First-principles data

At the RPBE level, Ge at the [1-100](11-23) STGB in hcp Ru (tilt axis [1-100], boundary plane (11-23)) (A = 0.83 nm² per solute) (remark: the same calculation in r2SCAN missed its lab check) shows an impurity segregation energy from substitutional solution in bulk ruthenium, energetically most favourable site (negative if bound) of -1.00 eV.